Task: estimate the r²SCAN+rVV10 shifted to the HSE06 gap result for C19H13ClN2 in P-1.
Answer: n(0) 1.92, optical dielectric constant 3.68, real refractive index (589 nm) 2.02, double refraction at long wavelengths 0.590, birefringence (λ = 589 nm) 0.718 and Abbe no. 11

Q: What does r²SCAN shifted to the HSE06 gap give for BeAm2Si2O7 in P-421m?
A: The n(0) is 2.01, the optical dielectric constant is 4.03, the real refractive index (589 nm) is 2.17, the double refraction at long wavelengths is 0.081, the birefringence (λ = 589 nm) is 0.180 and the photon energy hν at the 1 per micron onset of direct absorption is 1.84 eV.

Q: What does r²SCAN+rVV10 shifted to the HSE06 gap give for Ag3NbTe2S2 in Cmm2?
A: The n(0) is 2.64, the optical dielectric constant is 6.95, the real refractive index (589 nm) is 3.07, the double refraction at long wavelengths is 0.158, the birefringence (λ = 589 nm) is 0.424 and the photon energy hν at the 1 per micron onset of direct absorption is 2.20 eV.

Task: estimate the r²SCAN shifted to the HSE06 gap result for Ca3AlAs3 in Pnma.
Answer: n(0) 2.91, optical dielectric constant 8.45, real refractive index (589 nm) 3.39, double refraction at long wavelengths 0.026, birefringence (λ = 589 nm) 0.016 and photon energy hν at the 1 per micron onset of direct absorption 1.88 eV

Task: estimate the r²SCAN+U shifted to the HSE06 gap result for KCo3Fe(PO4)3 in Pnnm.
Answer: n(0) 1.69, optical dielectric constant 2.87, real refractive index (589 nm) 1.71, double refraction at long wavelengths 0.016, birefringence (λ = 589 nm) 0.017 and Abbe no. 46

Q: What does r²SCAN shifted to the HSE06 gap give for hexagonal tungsten trioxide in P6/mmm?
A: The n(0) is 2.44, the optical dielectric constant is 5.94, the real refractive index (589 nm) is 2.68, the double refraction at long wavelengths is 0.075, the birefringence (λ = 589 nm) is 0.160 and the photon energy hν at the 1 per micron onset of direct absorption is 2.85 eV.
Measurements on WO3 (P21/c) find a refractive index of 2.5 (single crystal, 298 K, mean of principal indices, modified Chaulnes method), an electronic permittivity of 5 (300 K) and a size of the birefringence of 0.42 (single crystal, 298 K, maximum birefringence, modified Chaulnes method).

Q: What does r²SCAN shifted to the HSE06 gap give for CsTbP4O12 in P21?
A: The n(0) is 1.58, the optical dielectric constant is 2.48, the real refractive index (589 nm) is 1.59, the double refraction at long wavelengths is 0.007, the birefringence (λ = 589 nm) is 0.007 and the Abbe no. is 77.

Q: What does r²SCAN+U shifted to the HSE06 gap give for Mo2Si4O7(PO4)4 in P-1?
A: The n(0) is 1.67, the optical dielectric constant is 2.77, the real refractive index (589 nm) is 1.69, the double refraction at long wavelengths is 0.131, the birefringence (λ = 589 nm) is 0.148 and the Abbe no. is 32.

Task: estimate the r²SCAN+U shifted to the HSE06 gap result for Ce2SeF4 in R-3m.
Answer: n(0) 1.94, optical dielectric constant 3.75, real refractive index (589 nm) 1.98, double refraction at long wavelengths 0.011, birefringence (λ = 589 nm) 0.012 and Abbe no. 33

Task: estimate the r²SCAN+U shifted to the HSE06 gap result for K2TlUBr8 in P2/m.
Answer: n(0) 2.03, optical dielectric constant 4.10, real refractive index (589 nm) 1.95, double refraction at long wavelengths 0.570, birefringence (λ = 589 nm) 0.290 and photon energy hν at the 1 per micron onset of direct absorption 1.07 eV

Q: What does r²SCAN shifted to the HSE06 gap give for La7GdO12 in I212121?
A: The n(0) is 1.95, the optical dielectric constant is 3.79, the real refractive index (589 nm) is 1.98, the double refraction at long wavelengths is 0.003, the birefringence (λ = 589 nm) is 0.003 and the Abbe no. is 37.

Task: estimate the r²SCAN+rVV10 shifted to the HSE06 gap result for Cs3Rb2I5 in C2/m.
Answer: n(0) 1.70, optical dielectric constant 2.89, real refractive index (589 nm) 1.74, double refraction at long wavelengths 0.001, birefringence (λ = 589 nm) 0.002 and Abbe no. 27

Task: estimate the r²SCAN shifted to the HSE06 gap result for YCuSnSeS2 in Cmcm.
Answer: n(0) 3.02, optical dielectric constant 9.11, real refractive index (589 nm) 3.46, double refraction at long wavelengths 0.280, birefringence (λ = 589 nm) 0.432 and photon energy hν at the 1 per micron onset of direct absorption 2.33 eV

Q: What does r²SCAN+U+rVV10 shifted to the HSE06 gap give for Li2Co(CO3)2·4H2O in C2/c?
A: The n(0) is 1.58, the optical dielectric constant is 2.49, the real refractive index (589 nm) is 1.59, the double refraction at long wavelengths is 0.107, the birefringence (λ = 589 nm) is 0.112 and the Abbe no. is 62.

Q: What does r²SCAN shifted to the HSE06 gap with spin–orbit coupling give for CsBi2Br7 in P-1?
A: The n(0) is 2.22, the optical dielectric constant is 4.91, the real refractive index (589 nm) is 2.41, the double refraction at long wavelengths is 0.035, the birefringence (λ = 589 nm) is 0.044 and the Abbe no. is 6.2.

Q: What does r²SCAN shifted to the HSE06 gap with spin–orbit coupling give for KAuBr2 in R-3m?
A: The n(0) is 1.66, the optical dielectric constant is 2.74, the real refractive index (589 nm) is 1.69, the double refraction at long wavelengths is 0.233, the birefringence (λ = 589 nm) is 0.254 and the Abbe no. is 30.